crystal & system & method & remark & isotropic ¹¹⁵In hyperfine coupling [MHz] & principal ¹¹⁵In hyperfine value (smallest in size) [MHz] & principal ¹¹⁵In hyperfine value (middle in size) [MHz] & principal ¹¹⁵In hyperfine value (largest in size) [MHz] \\
\hline
amorphous In-Zn-O with In:Zn = 2:1 & In atom (neighbours O at 2.14, 2.14, 2.21, 2.23, 2.26 and 2.29 Å; nearest metal Zn at 3.02 Å; 4.92 Å from the defect) at an O vacancy with one H 3.3 Å away (charge 0; as H on metal; the missing O was bonded to 1 In and 2 Zn; the metals nearest to the vacant site are In at 2.0 Å, In at 2.0 Å, In at 2.6 Å, In at 2.7 Å and In at 3.8 Å) & r2SCAN & not checked against measurements; a learned potential made the glass; it may ionize in a larger cell; this method's Ga and In couplings were 30 to 70% too small in two measured radicals; the isotropic part lacks core polarization; this form is never the stable one in HSE06 & 97.0 & 94.0 & 94.0 & 103 \\
amorphous In-Ga-O with In:Ga = 3:1 & In atom (neighbours O at 2.07, 2.10, 2.13, 2.22 and 2.23 Å; nearest metal Ga at 2.89 Å; 2.35 Å from the defect) at an O vacancy (charge +1; the missing O was bonded to 2 In and 1 Ga; nearest metals Ga at 1.7 Å, In at 2.3 Å, In at 2.4 Å, In at 3.1 Å and Ga at 3.5 Å) & HSE06 on r2SCAN geometries & not checked against measurements; a learned potential made the glass; this method's Ga and In couplings were 30 to 70% too small in two measured radicals; the isotropic part lacks core polarization; this form is never the stable one in HSE06 & 120 & 105 & 108 & 148 \\
amorphous InGaZnO4 (cooled at 3 K/ps) & In atom (neighbours O at 2.04, 2.07, 2.09, 2.11 and 2.34 Å; nearest metal Zn at 3.04 Å; 3.65 Å from the defect) at an O vacancy holding one H (charge 0; as H on metal; the missing O was bonded to 1 In and 2 Ga; nearest metals Ga at 1.8 Å, Ga at 2.2 Å, In at 2.4 Å, In at 3.2 Å and In at 3.7 Å) & LAK on r2SCAN geometries & not checked against measurements; a learned potential made the glass; it may ionize in a larger cell; the isotropic part lacks core polarization; this form is never the stable one in HSE06 & 161 & 159 & 159 & 165 \\
a-InGaZnO (In:Ga:Zn = 2:1:1) & In atom (neighbours O at 2.09, 2.12, 2.18 and 2.24 Å; H at 2.09 Å; nearest metal Zn at 3.11 Å; 2.09 Å from the defect) at an O vacancy with one H 2.0 Å away (charge 0; as H on metal; the missing O was bonded to 2 In and 2 Zn; the metals nearest to the vacant site are In at 2.1 Å, In at 2.2 Å, Zn at 2.2 Å, Zn at 2.4 Å and Zn at 3.4 Å) & LAK on r2SCAN geometries & not checked against measurements; a learned potential made the glass; it may ionize in a larger cell; the isotropic part lacks core polarization; this form is never the stable one in HSE06 & 565 & 530 & 535 & 629 \\
amorphous In-Ga-O with In:Ga = 1:1 & In atom (neighbours O at 2.04, 2.05, 2.10 and 2.28 Å; nearest metal Ga at 3.07 Å; 2.33 Å from the defect) at an O vacancy with one H 3.4 Å away (charge 0; as H on metal; the missing O was bonded to 3 In and 1 Ga; the metals nearest to the vacant site are In at 1.6 Å, Ga at 2.2 Å, In at 2.3 Å, In at 3.3 Å and Ga at 3.6 Å) & HSE06 on r2SCAN geometries & not checked against measurements; a learned potential made the glass; this method's Ga and In couplings were 30 to 70% too small in two measured radicals; the isotropic part lacks core polarization; this form is never the stable one in HSE06 & 774 & 723 & 727 & 872 \\
a-InGaZnO (In:Ga:Zn = 1:1:2) & In atom (neighbours O at 2.10, 2.12, 2.23, 2.24 and 2.26 Å; nearest metal Ga at 3.11 Å; 1.98 Å from the defect) at an O vacancy with one H 3.6 Å away (charge 0; as H on metal; the missing O was bonded to 1 In, 1 Ga and 2 Zn; the metals nearest to the vacant site are In at 2.0 Å, In at 2.0 Å, Zn at 2.1 Å, Ga at 2.6 Å and Zn at 3.3 Å) & LAK on r2SCAN geometries & not checked against measurements; a learned potential made the glass; it may ionize in a larger cell; the isotropic part lacks core polarization; this form is never the stable one in HSE06 & 1343 & 1297 & 1305 & 1426 \\
amorphous In-Ga-Zn oxide (In:Ga:Zn = 2:1:3) & In atom (neighbours O at 2.12, 2.17, 2.17, 2.23, 2.32 and 2.53 Å; nearest metal In at 3.26 Å; 5.07 Å from the defect) at an O vacancy holding one H (charge 0; as H on metal; the missing O was bonded to 1 In and 2 Zn; nearest metals Zn at 1.9 Å, In at 2.2 Å, Zn at 2.2 Å, In at 2.8 Å and Zn at 3.1 Å) & LAK on r2SCAN geometries & not checked against measurements; a learned potential made the glass; it may ionize in a larger cell; the isotropic part lacks core polarization; this form is never the stable one in HSE06 & 61.0 & 60.0 & 60.0 & 62.0 \\
a-InGaZnO (In:Ga:Zn = 1:3:6) & In atom (neighbours O at 2.06, 2.14, 2.16, 2.18 and 2.25 Å; nearest metal Zn at 3.04 Å; 5.19 Å from the defect) at an O vacancy with one H 4.0 Å away (charge 0; as H on metal; the missing O was bonded to 1 Ga and 3 Zn; the metals nearest to the vacant site are Zn at 1.6 Å, Zn at 1.7 Å, Zn at 1.8 Å, Zn at 3.5 Å and Zn at 3.5 Å) & LAK on r2SCAN geometries & not checked against measurements; a learned potential made the glass; the isotropic part lacks core polarization; this form is never the stable one in HSE06 & 37.6 & 35.4 & 36.0 & 41.4 \\
amorphous In-Ga-Zn oxide (In:Ga:Zn = 1:1:4) & In atom (neighbours O at 2.06, 2.08 and 2.08 Å; nearest metal Zn at 3.07 Å; 1.89 Å from the defect) with the most spin in its sphere at an O vacancy with one H 3.6 Å away (charge 0; as H on metal; the missing O was bonded to 2 In and 2 Zn; the metals nearest to the vacant site are In at 1.9 Å, In at 2.2 Å, Zn at 2.3 Å, Zn at 2.5 Å and In at 3.5 Å) & LAK on r2SCAN geometries & not checked against measurements; a learned potential made the glass; it may ionize in a larger cell; the isotropic part lacks core polarization; this form is never the stable one in HSE06 & 2395 & 2308 & 2312 & 2564 \\
amorphous In-Ga-Zn oxide (In:Ga:Zn = 4:2:3) & In atom (neighbours O at 2.07, 2.16, 2.19, 2.25 and 2.32 Å; nearest metal Ga at 2.97 Å; 2.25 Å from the defect) at an O vacancy holding one H (charge 0; as H on metal; the missing O was bonded to 2 In and 2 Zn; nearest metals In at 1.9 Å, Zn at 2.2 Å, In at 2.3 Å, Zn at 2.3 Å and In at 3.3 Å) & HSE06 on r2SCAN geometries & not checked against measurements; a learned potential made the glass; this method's Ga and In couplings were 30 to 70% too small in two measured radicals; the isotropic part lacks core polarization; this form is never the stable one in HSE06 & 1058 & 1017 & 1019 & 1138 \\
amorphous In-Ga-O with In:Ga = 1:5 & In atom (neighbours O at 2.16, 2.17, 2.22 and 2.23 Å; nearest metal Ga at 3.14 Å; 4.79 Å from the defect) with the most spin in its sphere at an O vacancy holding one H (charge 0; as H on metal; the missing O was bonded to 1 In and 2 Ga; nearest metals Ga at 1.9 Å, In at 2.2 Å, Ga at 2.3 Å, Ga at 3.1 Å and Ga at 3.5 Å) & HSE06 on r2SCAN geometries & not checked against measurements; a learned potential made the glass; this method's Ga and In couplings were 30 to 70% too small in two measured radicals; the isotropic part lacks core polarization; this form is never the stable one in HSE06 & 3884 & 3803 & 3804 & 4044 \\
amorphous In-Ga-Zn oxide (In:Ga:Zn = 3:1:1) & In atom (neighbours O at 2.09, 2.09, 2.12, 2.25, 2.37 and 2.63 Å; nearest metal Zn at 3.10 Å; 4.82 Å from the defect) at an O vacancy with one H 2.2 Å away (charge 0; as H on metal; the missing O was bonded to 2 In and 1 Ga; the metals nearest to the vacant site are In at 1.7 Å, Ga at 1.9 Å, In at 2.9 Å, Zn at 3.2 Å and In at 3.4 Å) & HSE06 on r2SCAN geometries & not checked against measurements; a learned potential made the glass; it may ionize in a larger cell; this method's Ga and In couplings were 30 to 70% too small in two measured radicals; the isotropic part lacks core polarization; this form is never the stable one in HSE06 & 159 & 157 & 157 & 164 \\
amorphous In-Ga-O with In:Ga = 1:2 & In atom (neighbours O at 2.02, 2.10, 2.10 and 2.55 Å; H at 1.84 Å; nearest metal Ga at 2.99 Å; 1.84 Å from the defect) at an O vacancy holding one H (charge 0; as H on metal; the missing O was bonded to 2 In and 2 Ga; nearest metals Ga at 1.8 Å, In at 2.0 Å, In at 2.3 Å, Ga at 2.5 Å and Ga at 3.7 Å) & LAK on r2SCAN geometries & not checked against measurements; a learned potential made the glass; it may ionize in a larger cell; the isotropic part lacks core polarization; this form is never the stable one in HSE06 & 225 & 203 & 207 & 266 \\
a-InGaZnO (In:Ga:Zn = 2:3:1) & In atom (neighbours O at 2.07, 2.09, 2.14, 2.15 and 2.46 Å; nearest metal In at 3.27 Å; 4.1 Å from the defect) at an O vacancy with one H 3.0 Å away (charge 0; as H on metal; the missing O was bonded to 2 Ga and 1 Zn; the metals nearest to the vacant site are Zn at 2.1 Å, In at 2.1 Å, In at 2.5 Å, Ga at 3.2 Å and Ga at 3.6 Å) & r2SCAN & not checked against measurements; a learned potential made the glass; this method's Ga and In couplings were 30 to 70% too small in two measured radicals; the isotropic part lacks core polarization; this form is never the stable one in HSE06 & 98.3 & 97.8 & 97.9 & 99.3 \\
a-InGaZnO (In:Ga:Zn = 3:1:2) & In atom (neighbours O at 2.06, 2.10, 2.13, 2.13 and 2.17 Å; nearest metal Zn at 2.87 Å; 6.23 Å from the defect) at an O vacancy holding one H (charge 0; as H on metal; the missing O was bonded to 2 In and 1 Ga; nearest metals Ga at 1.8 Å, In at 2.4 Å, In at 2.5 Å, Ga at 3.1 Å and Zn at 3.2 Å) & r2SCAN & not checked against measurements; a learned potential made the glass; it may ionize in a larger cell; this method's Ga and In couplings were 30 to 70% too small in two measured radicals; the isotropic part lacks core polarization; this form is never the stable one in HSE06 & 100 & 97.0 & 98.0 & 104 \\
a-InGaZnO (In:Ga:Zn = 4:1:1) & In atom (neighbours O at 2.07, 2.11, 2.12 and 2.29 Å; H at 2.40 Å; nearest metal Zn at 2.90 Å; 1.94 Å from the defect) at an O vacancy with one H 3.5 Å away (charge 0; as H on metal; the missing O was bonded to 2 In, 1 Ga and 1 Zn; the metals nearest to the vacant site are Zn at 1.9 Å, In at 1.9 Å, Zn at 2.7 Å, In at 2.7 Å and In at 3.5 Å) & HSE06 on r2SCAN geometries & not checked against measurements; a learned potential made the glass; it may ionize in a larger cell; this method's Ga and In couplings were 30 to 70% too small in two measured radicals; the isotropic part lacks core polarization; this form is never the stable one in HSE06 & 1728 & 1669 & 1671 & 1844 \\